DFT results

With LAK on r2SCAN geometries, we obtain for amorphous In-Ga-Zn oxide (In:Ga:Zn = 2:1:2) (defect-free) (remark: such values missed their lab check, which had only other elements; a learned potential made the glass) a site-averaged absolute QCC (C_Q) of In-115, mean across 7 quenched structures of 196 MHz, a lowest per-sample mean magnitude of the ¹¹⁵In nuclear quadrupole coupling constant C_Q across 7 quenched samples of 187 MHz, a largest site-averaged ¹¹⁵In C_Q magnitude among 7 quenched models of 209 MHz and a 1σ spread of the average magnitude of the ¹¹⁵In nuclear quadrupole coupling constant (C_Q) over 7 quenched structures of 9 MHz.
Calculations on the reaction Cu(CH3C(O)CHC(CH2)O)(acac)* → Cu(acac)* + CH3C(O)CHC(CH2)O* on Al/Cu-terminated θ-CuAl2(101) (acac: acetylacetonate) with optB88-vdW//rev-vdW-DF2 (remark: the same calculation in rev-vdW-DF2 missed its lab check; the saddle has no imaginary mode on a rigid slab; further bonds break past the saddle) yield an E_a from the adsorbed reactant of 0.00 eV.